Crystal, Case, Method, Remark, Effective harmonic phonon energy of the q = 0 potential energy curve in the 0/-1 configuration coordinate diagram [meV], "Franck–Condon energy EFC in final charge state -1, from the ground-state geometry of initial charge state 0 [eV]", "Electron–phonon coupling strength (Huang–Rhys factor) in charge state -1, from the geometry of charge state 0", Effective harmonic phonon energy of the q = -1 potential energy curve in the 0/-1 configuration coordinate diagram [meV], 0 K emission peak width (FWHM) for capture of a CBM electron by the 0 charge state [eV]
baddeleyite (zirconia), "Zr-site Sc, total spin moment of 1 μB in the 0 charge state and 0 μB in the -1 charge state", DD-r2SCAN, the same atoms are lower as another defect; such values missed their lab check, 36, 1.36, 31, 40, 0.60